We ran r²SCAN on Eu2Ir2HgSn3 (Cm) and found that its theoretical band gap Eg is 0.00 eV.
We ran HSE06 on MgAl2SiP4 (Cmc21) and found that its theoretical band gap Eg is 1.87 eV.
We ran HSE06 on SrLu2O4 (Pnma) and found that its theoretical band gap Eg is 5.32 eV.
We ran r²SCAN+U on La2MnPdO6 (No. 14) and found that its theoretical band gap Eg is 0.63 eV.
We ran HSEsol on ZrIBr (No. 11) and found that its theoretical band gap Eg is 0.97 eV.
When NaTaCrH6 (No. 216) is calculated with PBE, the theoretical band gap Eg is 0.86 eV.
When rhombohedral cesium germanium bromide (No. 160) is calculated with DD-RSH-CAM with spin-orbit coupling, the theoretical band gap Eg is 1.99 eV.
When Bi4O5Te (No. 1) is calculated with r²SCAN+rVV10, the theoretical band gap Eg is 1.51 eV.